Relaxed structures from a DFT study of these cases:
- an O vacancy with added 2 H near the interface of orthorhombic Hf0.5Zr0.5O2(100) on amorphous SiO2
- an O vacancy near the interface of orthorhombic Hf0.5Zr0.5O2(100) on amorphous SiO2

They can include metastable forms and reference structures, such as a clean host or a free molecule. Learned potentials proposed many of the starting structures, and made any amorphous part.

A periodic cell (H2Hf25O173Si37Zr25, charge +4), relaxed in r2SCAN:
262
Lattice="11.3069 0 0 0.0483 11.343 0 0 0 25.8547" pbc="T T T"
O 11.162 10.342 0.008
O 6.721 1.107 0.149
O 2.838 6.053 0.2
O 4.928 7.683 0.188
O 9.291 1.911 0.29
O 0.276 6.785 0.325
O 7.241 8.851 0.284
O 2.437 10.946 0.343
O 4.865 4.132 0.454
Hf 1.052 4.963 0.829
Zr 2.464 1.874 0.895
Zr 9.112 4.134 0.914
Hf 3.543 9.306 0.954
Zr 11.286 8.652 1.111
Zr 4.644 5.895 1.245
Zr 6.837 10.734 1.233
Hf 10.489 0.653 1.401
Hf 5.939 2.793 1.365
Hf 8.245 7.434 1.414
O 8.808 10.75 1.743
O 4.274 1.606 1.791
O 10.922 3.709 1.814
O 1.856 8.482 1.861
O 6.547 6.287 1.984
O 2.064 3.468 2.421
O 0.961 1.133 2.46
O 7.718 3.369 2.455
O 9.954 7.96 2.534
O 5.402 10.135 2.456
O 8.901 5.639 2.587
O 4.212 7.983 2.621
O 6.529 1.067 2.739
O 11.079 10.272 2.654
O 3.366 5.651 2.76
O 0.767 6.121 2.927
O 7.537 8.662 3.045
O 9.806 1.631 3.119
O 5.339 3.981 3.082
O 3.045 10.748 3.051
Zr 2.437 7.398 3.518
Zr 4.631 0.534 3.596
Zr 0.296 2.874 3.579
Zr 7.07 5.13 3.64
Zr 9.302 9.772 3.659
Hf 10.372 6.305 3.943
Hf 7.974 1.848 4.003
Hf 3.441 4.053 3.982
Hf 5.674 8.63 3.958
Hf 1.284 10.923 3.952
O 3.494 1.984 4.481
O 10.347 4.248 4.518
O 1.256 8.815 4.49
O 8.114 11.14 4.548
O 5.954 6.568 4.788
O 0.534 1.312 5.043
O 9.649 8.136 5.007
O 7.305 3.594 5.11
O 2.697 5.863 5.145
O 5.107 10.354 5.073
O 1.688 3.585 5.248
O 8.511 5.861 5.206
O 3.905 8.133 5.179
O 6.175 1.336 5.33
O 10.736 10.409 5.259
O 4.676 4.294 5.727
O 0.156 6.532 5.733
O 7.006 8.863 5.748
O 2.488 11.085 5.748
O 9.18 2.039 5.784
Zr 4.355 6.364 6.151
Zr 0.15 8.658 6.232
Zr 2.318 1.828 6.287
Zr 9.12 4.088 6.255
Zr 6.887 10.95 6.281
Hf 8.306 7.514 6.399
Hf 10.413 0.645 6.585
Hf 3.688 9.714 6.597
Hf 5.865 2.895 6.653
Hf 1.311 5.134 6.675
O 2.004 8.532 7.113
O 4.149 1.803 7.248
O 10.892 4.046 7.231
O 8.704 10.795 7.192
O 0.85 1.154 7.618
O 9.915 7.981 7.618
O 3.109 5.657 7.72
O 5.461 10.251 7.737
O 7.665 3.427 7.78
O 8.482 5.841 7.8
O 4.389 7.89 7.791
O 11.116 10.237 7.81
O 6.545 1.194 7.987
O 1.963 3.411 7.964
O 7.48 8.42 8.324
O 9.802 1.69 8.447
O 5.266 4.123 8.363
O 0.727 6.288 8.368
O 3.118 10.795 8.395
H 5.085 6.609 8.76
Zr 2.469 7.453 8.871
Zr 9.362 9.803 8.886
Zr 4.775 0.703 9.005
Zr 0.178 2.877 8.994
H 7.797 7.809 9.005
Zr 7.042 4.964 9.073
Hf 10.188 6.401 9.18
Hf 1.273 10.856 9.171
Hf 8.002 1.828 9.396
Hf 3.391 4.057 9.369
Hf 5.582 8.884 9.36
O 5.742 6.592 9.481
O 1.187 8.78 9.627
O 10.227 4.358 9.804
O 3.563 2.02 10.036
O 8.267 11.214 9.958
O 0.669 1.233 10.143
O 9.558 8.156 10.18
O 2.713 5.836 10.273
O 8.384 5.962 10.436
O 3.926 8.177 10.426
O 10.741 10.4 10.377
O 5.06 10.539 10.379
O 7.354 3.612 10.491
O 1.601 3.573 10.646
O 6.217 1.437 10.661
O 6.985 8.94 10.86
O 4.732 4.362 11.012
O 11.274 6.543 11.009
O 2.224 10.84 11.14
O 9.225 2.178 11.182
Zr 4.362 6.418 11.512
Zr 0.183 8.666 11.477
Zr 2.196 1.554 11.575
Zr 9.073 4.266 11.589
Hf 10.062 0.399 11.749
Zr 6.753 10.952 11.762
Hf 1.215 5.284 11.897
Hf 8.246 7.579 11.855
O 6.33 6.479 12.067
Hf 5.886 3.03 12.175
O 1.913 8.214 12.217
Hf 3.36 9.612 12.43
O 10.886 3.982 12.542
O 8.497 11.091 12.604
O 0.308 1.472 12.656
O 3.013 5.791 12.886
O 9.902 8.194 12.863
O 3.495 0.837 12.976
O 8.739 5.838 13.007
O 11.024 10.298 12.973
O 6.097 1.26 13.178
O 7.423 3.845 13.239
O 4.577 7.813 13.161
O 5.242 10.354 13.194
O 1.899 3.262 13.297
Si 0.291 2.86 13.475
Si 6.079 7.316 13.528
O 7.272 8.36 13.469
O 4.48 3.377 13.553
O 0.8 5.862 13.798
Si 4.832 0.476 13.868
Si 10.351 9.252 14.056
Si 7.771 5.194 14.184
O 2.66 9.858 14.224
Si 3.149 3.472 14.447
Si 2.271 6.102 14.395
O 6.432 6.083 14.547
O 0.323 8.633 14.799
O 11.005 2.665 14.9
O 9.208 9.583 15.132
O 2.877 4.853 15.22
O 2.571 7.43 15.222
Si 1.859 8.892 15.248
O 4.776 0.657 15.469
O 2.849 2.282 15.486
O 8.631 5.009 15.509
O 0.346 0.259 15.983
Si 11.032 1.726 16.237
Si 4.088 1.811 16.43
O 9.503 7.347 16.434
O 5.006 3.161 16.541
O 9.476 1.53 16.601
Si 9.19 8.932 16.653
O 1.758 9.513 16.736
Si 9.393 5.768 16.756
O 10.778 4.975 17.02
Si 0.528 10.479 17.18
O 0.521 2.604 17.329
O 7.462 3.063 17.269
O 7.763 9.136 17.425
O 10.436 9.664 17.401
Si 6.021 3.587 17.75
Si 8.646 2.149 17.847
O 3.659 1.369 17.919
Si 11.045 3.79 18.122
O 6.095 5.16 18.142
O 8.633 5.576 18.144
O 0.861 11.309 18.517
O 8.003 0.932 18.671
O 9.687 3.078 18.684
Si 7.051 8.914 18.907
O 5.553 2.748 19.045
Si 7.322 5.81 19.027
O 5.437 9.066 19.181
O 0.616 4.329 19.333
O 7.285 7.381 19.312
Si 4.259 1.843 19.376
O 1.206 6.912 19.691
O 7.775 9.952 19.91
Si 8.408 0.066 19.971
Si 0.279 10.958 19.988
O 0.499 9.384 20.148
O 10.037 11.288 20.056
O 4.747 0.545 20.176
O 3.283 2.661 20.394
O 7.467 5.054 20.44
Si 1.114 5.439 20.361
O 3.047 8.73 20.381
Si 1.519 8.237 20.578
Si 4.651 8.789 20.594
O 2.588 5.111 20.905
O 0.965 0.481 21.119
O 5.056 4.413 21.153
O 7.949 0.89 21.259
O 5.146 7.431 21.341
Si 3.555 3.937 21.387
Si 4.689 0.143 21.745
Si 6.551 4.617 21.691
O 0.152 5.508 21.673
O 5.018 9.909 21.716
O 1.115 7.91 22.127
O 7.137 3.245 22.288
O 3.254 0.435 22.378
Si 7.21 1.651 22.43
Si 1.684 0.675 22.524
O 5.748 0.993 22.623
O 6.459 5.758 22.85
Si 0.434 6.609 22.822
Si 5.441 7.017 22.873
O 3.398 3.707 23.001
O 1.402 2.149 23.146
O 1.208 10.949 23.648
O 4.063 6.695 23.67
O 10.375 6.804 23.671
O 6.174 8.214 23.732
O 8.107 1.421 23.778
O 1.557 6.174 23.913
Si 2.535 2.872 24.073
Si 2.788 6.94 24.646
O 3.344 1.776 24.95
Si 10.142 6.478 25.241
O 2.605 8.477 25.158
Si 5.894 8.695 25.218
Si 1.129 11.152 25.22
Si 7.923 1.934 25.258
O 1.885 3.607 25.439
O 10.636 4.805 25.472
O 5.213 10.122 25.627
O 7.429 3.434 25.659
O 0.608 1.277 25.784
O 8.608 5.936 25.845
O 9.652 8.036 25.839

A periodic cell (H2Hf25O173Si37Zr25, charge +2), relaxed in r2SCAN:
262
Lattice="11.3069 0 0 0.0483 11.343 0 0 0 25.8547" pbc="T T T"
O 11.192 10.308 0.018
O 6.763 1.05 0.123
O 2.836 6.045 0.203
O 4.906 7.742 0.202
O 9.314 1.889 0.26
O 0.285 6.758 0.337
O 7.244 8.842 0.259
O 2.453 10.958 0.359
O 4.872 4.128 0.636
Zr 2.455 1.871 0.923
Zr 9.099 4.12 0.901
Hf 1.042 4.94 0.867
Zr 11.332 8.624 1.144
Hf 3.551 9.355 1.07
Zr 4.638 5.975 1.245
Hf 5.968 2.692 1.315
Zr 6.854 10.695 1.27
Hf 10.496 0.62 1.406
Hf 8.256 7.424 1.396
O 4.275 1.533 1.749
O 8.819 10.735 1.736
O 10.898 3.69 1.8
O 6.582 6.196 1.91
O 1.881 8.442 1.899
O 7.686 3.357 2.413
O 2.03 3.473 2.42
O 5.37 10.099 2.442
O 0.963 1.11 2.451
O 9.969 7.938 2.534
O 8.937 5.639 2.562
O 6.515 1.044 2.727
O 4.209 7.947 2.653
O 11.071 10.249 2.664
O 3.482 5.597 2.802
O 0.809 6.086 2.943
O 7.524 8.652 2.999
O 3.031 10.699 3.014
O 9.8 1.617 3.093
O 5.324 3.717 3.237
Zr 4.603 0.51 3.61
Zr 0.255 2.852 3.599
Zr 2.475 7.346 3.626
Zr 7.176 5.178 3.66
Zr 9.305 9.716 3.7
Hf 7.991 1.812 4.013
H 5.667 3.201 3.983
Hf 10.395 6.297 3.975
Hf 5.684 8.6 3.995
Hf 1.274 10.891 3.974
Hf 3.314 4.08 4.082
O 3.445 1.964 4.444
O 10.327 4.234 4.489
O 1.265 8.788 4.495
O 8.094 11.11 4.527
O 5.93 6.538 4.573
O 0.503 1.281 5.027
O 7.305 3.582 5.043
O 9.596 8.092 5.014
O 5.084 10.354 5.059
O 2.72 5.829 5.177
O 8.528 5.833 5.19
O 6.163 1.357 5.305
O 1.637 3.556 5.251
O 3.977 8.072 5.255
O 10.725 10.382 5.261
O 4.636 4.232 5.733
O 0.17 6.518 5.725
O 2.478 11.067 5.72
O 9.164 2.02 5.763
O 6.965 8.831 5.758
Zr 2.319 1.788 6.303
Zr 9.101 4.086 6.314
Zr 4.59 6.331 6.317
Zr 0.097 8.632 6.264
Zr 6.848 10.955 6.295
Hf 8.181 7.408 6.492
Hf 10.388 0.64 6.601
Hf 3.675 9.68 6.619
Hf 5.871 2.931 6.715
Hf 1.36 5.141 6.692
O 1.947 8.556 7.115
O 4.145 1.73 7.196
O 10.918 4.003 7.181
O 8.678 10.8 7.175
O 0.838 1.139 7.601
O 9.875 7.994 7.623
O 3.153 5.648 7.733
O 5.458 10.221 7.722
O 7.666 3.422 7.758
O 8.687 5.767 7.829
O 4.287 7.968 7.841
O 11.084 10.243 7.816
O 6.546 1.172 7.965
O 1.973 3.402 7.951
O 0.737 6.287 8.342
O 9.78 1.717 8.425
O 7.494 8.415 8.395
O 3.098 10.804 8.378
O 5.222 3.898 8.47
Zr 6.885 5.207 8.925
Zr 2.486 7.441 8.881
Zr 9.33 9.837 8.896
Zr 4.766 0.686 8.992
Zr 0.164 2.893 8.977
H 7.84 7.878 9.126
Hf 10.193 6.438 9.181
Hf 1.262 10.849 9.166
Hf 7.948 1.94 9.376
Hf 3.387 4.054 9.386
Hf 5.548 8.768 9.36
O 5.672 6.63 9.632
O 1.184 8.781 9.633
O 10.275 4.388 9.804
O 3.52 1.981 10.016
O 8.286 11.275 9.971
O 0.65 1.237 10.116
O 9.551 8.202 10.197
O 2.693 5.852 10.278
O 5.066 10.515 10.341
O 7.296 3.709 10.436
O 8.387 6.023 10.399
O 10.734 10.422 10.369
O 3.86 8.23 10.516
O 6.197 1.462 10.623
O 1.586 3.571 10.639
O 6.972 8.951 10.903
O 11.277 6.583 11.017
O 9.185 2.228 11.14
O 4.654 4.337 11.057
O 2.218 10.844 11.133
Zr 9.02 4.318 11.511
Zr 4.423 6.424 11.466
Zr 0.158 8.695 11.469
Zr 2.17 1.567 11.553
Hf 9.999 0.436 11.7
Zr 6.734 10.971 11.714
Hf 1.208 5.302 11.874
Hf 8.229 7.593 11.868
Hf 5.896 3.069 12.128
O 6.359 6.429 12.145
O 1.853 8.258 12.279
Hf 3.359 9.585 12.374
O 10.853 4.02 12.517
O 0.258 1.507 12.623
O 8.463 11.128 12.605
O 2.998 5.828 12.854
O 9.888 8.222 12.877
O 3.469 0.906 12.97
O 8.753 5.85 13.004
O 10.982 10.352 12.959
O 6.079 1.286 13.133
O 7.429 3.852 13.24
O 4.592 7.799 13.169
O 5.213 10.386 13.157
O 1.885 3.285 13.27
Si 0.265 2.901 13.428
O 7.268 8.345 13.515
O 4.501 3.404 13.565
Si 6.082 7.293 13.568
Si 4.811 0.512 13.822
O 0.787 5.88 13.787
Si 10.334 9.303 14.039
Si 7.788 5.195 14.17
O 2.685 9.882 14.206
Si 3.144 3.51 14.404
Si 2.266 6.135 14.351
O 6.46 6.077 14.61
O 0.304 8.713 14.812
O 11.036 2.713 14.883
O 9.194 9.618 15.135
O 2.873 4.888 15.189
O 2.541 7.455 15.209
Si 1.862 8.932 15.214
O 4.773 0.698 15.435
O 2.843 2.336 15.476
O 8.665 5.012 15.5
O 0.35 0.295 15.975
Si 11.052 1.771 16.203
Si 4.086 1.847 16.392
O 9.506 7.369 16.445
O 5.015 3.188 16.547
O 9.491 1.587 16.567
Si 9.195 8.956 16.64
Si 9.396 5.785 16.744
O 1.767 9.549 16.719
O 10.787 5.01 17.045
Si 0.533 10.505 17.158
O 0.531 2.63 17.323
O 7.469 3.089 17.285
O 7.77 9.152 17.431
O 10.436 9.696 17.397
Si 8.666 2.172 17.824
Si 6.022 3.602 17.753
O 3.66 1.398 17.889
Si 11.056 3.808 18.12
O 8.626 5.592 18.134
O 6.089 5.172 18.168
O 0.852 11.333 18.509
O 8.044 0.925 18.625
O 9.699 3.09 18.685
Si 7.057 8.927 18.904
O 5.56 2.751 19.046
Si 7.327 5.826 19.031
O 5.44 9.066 19.18
Si 4.252 1.853 19.349
O 0.627 4.331 19.343
O 7.297 7.398 19.325
O 1.231 6.915 19.687
Si 8.416 0.086 19.948
O 7.766 9.978 19.909
Si 0.282 10.962 19.976
O 4.721 0.544 20.146
O 0.5 9.383 20.105
O 10.04 11.287 20.084
O 3.286 2.669 20.383
Si 1.131 5.445 20.363
O 3.047 8.757 20.386
O 7.47 5.081 20.454
Si 1.519 8.249 20.566
Si 4.653 8.803 20.594
O 2.607 5.117 20.904
O 0.977 0.458 21.124
O 7.938 0.953 21.202
O 5.066 4.399 21.17
Si 3.559 3.933 21.394
O 5.126 7.444 21.353
Si 4.689 0.162 21.721
Si 6.555 4.64 21.706
O 0.169 5.523 21.673
O 5.037 9.931 21.701
O 1.092 7.937 22.109
O 7.163 3.279 22.309
O 3.263 0.441 22.371
Si 7.219 1.679 22.408
Si 1.69 0.666 22.534
O 5.749 1.034 22.578
Si 0.439 6.629 22.824
O 6.443 5.785 22.858
Si 5.419 7.042 22.892
O 3.384 3.703 23.002
O 1.402 2.141 23.145
O 8.121 1.394 23.739
O 4.055 6.72 23.702
O 10.379 6.804 23.671
O 6.146 8.251 23.731
O 1.23 10.936 23.656
O 1.569 6.212 23.901
Si 2.526 2.868 24.088
Si 2.771 6.979 24.683
O 3.352 1.786 24.955
Si 7.954 1.893 25.231
Si 10.155 6.464 25.246
O 2.576 8.503 25.202
Si 5.874 8.74 25.222
Si 1.149 11.13 25.234
O 1.877 3.607 25.442
O 10.641 4.791 25.465
O 7.423 3.386 25.61
O 5.218 10.164 25.641
O 0.615 1.258 25.774
O 8.613 5.921 25.816
O 9.673 8.018 25.847

A periodic cell (H2Hf25O173Si37Zr25, charge +2), relaxed in r2SCAN:
262
Lattice="11.3069 0 0 0.0483 11.343 0 0 0 25.8547" pbc="T T T"
O 9.667 8.032 -0.002
O 11.183 10.323 0.026
O 6.75 1.064 0.143
O 2.839 6.033 0.232
O 4.936 7.668 0.238
O 7.25 8.845 0.25
O 9.314 1.892 0.266
O 0.28 6.776 0.347
O 4.844 4.051 0.392
O 2.442 10.951 0.378
Zr 2.458 1.887 0.915
Zr 9.133 4.125 0.872
Hf 1.048 4.952 0.857
Hf 3.545 9.334 1.057
Zr 4.686 5.811 1.178
Zr 11.299 8.647 1.154
Zr 6.867 10.705 1.253
Hf 10.495 0.647 1.428
Hf 5.942 2.755 1.366
Hf 8.241 7.418 1.393
O 8.826 10.749 1.744
O 4.272 1.586 1.764
O 10.929 3.681 1.792
O 6.608 6.163 1.852
O 1.851 8.459 1.891
O 7.769 3.323 2.417
O 2.082 3.525 2.403
O 5.374 10.163 2.436
O 0.977 1.151 2.463
O 8.962 5.618 2.525
O 9.942 7.949 2.554
O 6.524 1.06 2.733
O 4.16 8.06 2.702
O 11.079 10.266 2.677
O 3.554 5.697 2.826
O 5.373 3.92 3.046
O 0.79 6.114 2.955
O 7.497 8.671 2.971
O 3.038 10.758 3.041
O 9.821 1.62 3.124
Zr 4.626 0.565 3.612
Zr 0.3 2.886 3.599
Zr 7.194 5.024 3.57
Zr 2.424 7.377 3.614
Zr 9.307 9.723 3.71
H 5.001 6.285 3.759
Hf 7.986 1.799 4.026
Hf 3.452 4.073 4.039
Hf 10.352 6.33 3.99
Hf 5.659 8.729 3.957
Hf 1.284 10.927 3.981
O 5.745 6.486 4.377
O 3.481 1.998 4.462
O 10.325 4.264 4.488
O 1.279 8.826 4.523
O 8.082 11.09 4.53
O 0.529 1.318 5.038
O 7.337 3.557 5.056
O 9.601 8.12 5.056
O 5.062 10.398 5.059
O 1.686 3.587 5.229
O 2.755 5.842 5.166
O 8.438 5.876 5.151
O 6.2 1.325 5.343
O 4.001 8.097 5.291
O 10.73 10.41 5.266
O 4.676 4.27 5.735
O 0.179 6.529 5.723
O 6.928 8.79 5.674
O 2.472 11.091 5.747
O 9.19 2.03 5.769
Zr 2.309 1.83 6.305
Zr 9.13 4.108 6.256
Zr 4.513 6.366 6.343
Zr 0.093 8.658 6.277
Zr 6.863 10.927 6.311
Hf 10.389 0.65 6.621
Hf 8.149 7.471 6.583
Hf 3.648 9.704 6.627
Hf 5.869 2.921 6.67
Hf 1.366 5.151 6.678
O 1.966 8.537 7.138
O 4.148 1.757 7.192
O 10.948 3.991 7.162
O 8.696 10.838 7.168
O 0.843 1.148 7.623
O 7.67 3.433 7.732
O 9.916 7.971 7.654
O 5.412 10.25 7.687
O 3.168 5.667 7.752
O 8.755 5.732 7.785
O 11.063 10.231 7.829
O 4.338 7.933 7.905
O 6.542 1.176 7.984
O 1.996 3.415 7.952
O 7.517 8.564 8.314
O 9.782 1.738 8.44
O 0.759 6.276 8.363
O 3.076 10.812 8.402
O 5.253 3.943 8.46
H 5.081 6.557 8.842
Zr 7.069 5.111 8.879
Zr 2.477 7.469 8.927
Zr 9.238 9.752 8.893
Zr 4.752 0.698 8.982
Zr 0.177 2.9 8.974
Hf 10.21 6.446 9.192
Hf 1.223 10.859 9.172
Hf 5.718 8.835 9.312
Hf 7.957 1.899 9.384
Hf 3.418 4.039 9.401
O 5.672 6.561 9.615
O 1.185 8.792 9.652
O 10.273 4.372 9.805
O 3.52 1.988 10.021
O 8.261 11.267 9.968
O 0.629 1.238 10.142
O 9.608 8.172 10.242
O 2.716 5.851 10.295
O 5.146 10.523 10.287
O 7.312 3.689 10.431
O 8.387 5.993 10.375
O 10.71 10.403 10.378
O 3.945 8.215 10.534
O 6.189 1.475 10.655
O 1.592 3.571 10.651
O 7.021 8.975 10.919
O 11.292 6.554 11.028
O 4.65 4.333 11.089
O 2.231 10.844 11.148
O 9.182 2.209 11.161
Zr 9.037 4.288 11.517
Zr 4.369 6.424 11.546
Zr 0.142 8.688 11.482
Zr 2.17 1.564 11.566
Hf 10.024 0.424 11.71
Zr 6.749 10.989 11.728
Hf 8.242 7.585 11.834
Hf 1.205 5.282 11.9
O 6.344 6.47 12.095
Hf 5.888 3.058 12.151
O 1.87 8.206 12.248
Hf 3.351 9.551 12.361
O 10.857 3.995 12.533
O 8.481 11.127 12.611
O 0.273 1.487 12.654
O 2.984 5.8 12.907
O 9.888 8.201 12.891
O 3.475 0.943 12.983
O 8.749 5.836 12.978
O 10.992 10.328 12.97
O 5.191 10.385 13.128
O 6.086 1.278 13.167
O 7.438 3.837 13.235
O 4.589 7.78 13.227
O 1.885 3.277 13.294
Si 0.269 2.882 13.456
O 7.29 8.341 13.505
O 4.506 3.411 13.6
Si 6.102 7.299 13.556
Si 4.804 0.5 13.826
O 0.768 5.857 13.817
Si 10.332 9.283 14.05
Si 7.801 5.184 14.157
O 2.678 9.854 14.193
Si 3.144 3.492 14.432
Si 2.239 6.106 14.401
O 6.469 6.061 14.573
O 0.305 8.691 14.819
O 11.024 2.696 14.906
O 9.198 9.61 15.147
O 2.849 4.859 15.233
O 2.53 7.434 15.237
Si 1.861 8.916 15.219
O 4.763 0.66 15.442
O 2.838 2.306 15.489
O 8.679 5.008 15.485
O 0.351 0.282 15.989
Si 11.043 1.752 16.226
Si 4.084 1.814 16.4
O 9.516 7.358 16.446
O 5.009 3.158 16.545
O 9.486 1.554 16.596
Si 9.4 5.774 16.74
Si 9.202 8.944 16.65
O 1.776 9.54 16.719
O 10.786 4.994 17.051
Si 0.541 10.489 17.168
O 0.52 2.613 17.346
O 7.465 3.076 17.276
O 7.776 9.135 17.441
O 10.446 9.678 17.407
Si 6.016 3.586 17.747
Si 8.652 2.158 17.84
O 3.665 1.367 17.899
Si 11.044 3.796 18.135
O 8.615 5.581 18.119
O 6.081 5.158 18.154
O 0.872 11.305 18.523
O 8.011 0.93 18.655
O 9.682 3.085 18.694
Si 7.058 8.91 18.913
O 5.559 2.741 19.044
Si 7.319 5.808 19.021
O 5.442 9.052 19.189
O 7.29 7.377 19.328
Si 4.258 1.835 19.355
O 0.607 4.322 19.361
O 1.22 6.905 19.695
O 7.768 9.959 19.917
Si 8.408 0.072 19.961
Si 0.278 10.946 19.984
O 0.485 9.367 20.134
O 10.036 11.281 20.051
O 4.74 0.535 20.158
O 3.285 2.653 20.379
O 7.467 5.052 20.437
Si 1.125 5.436 20.374
O 3.045 8.746 20.367
Si 1.521 8.238 20.572
Si 4.647 8.788 20.6
O 2.604 5.101 20.9
O 0.952 0.447 21.137
O 7.95 0.909 21.241
O 5.06 4.393 21.161
Si 3.557 3.917 21.389
O 5.109 7.428 21.364
Si 4.684 0.148 21.731
Si 6.554 4.618 21.692
O 0.176 5.517 21.694
O 5.022 9.914 21.711
O 1.132 7.921 22.122
O 7.154 3.253 22.291
O 3.249 0.437 22.359
Si 7.214 1.656 22.426
Si 1.679 0.663 22.539
O 5.745 1.009 22.597
O 6.457 5.766 22.842
Si 0.459 6.626 22.839
Si 5.421 7.013 22.896
O 3.385 3.683 22.996
O 1.385 2.145 23.131
O 4.069 6.663 23.718
O 10.398 6.83 23.674
O 6.137 8.219 23.745
O 1.229 10.941 23.672
O 8.108 1.404 23.765
O 1.577 6.197 23.926
Si 2.514 2.859 24.079
Si 2.793 6.952 24.699
O 3.308 1.746 24.937
Si 10.162 6.483 25.245
O 2.622 8.482 25.198
Si 5.867 8.691 25.243
Si 1.145 11.143 25.249
Si 7.938 1.905 25.257
O 1.881 3.61 25.432
O 10.661 4.803 25.449
O 7.436 3.406 25.637
O 5.196 10.112 25.65
O 0.611 1.27 25.789
O 8.627 5.93 25.792
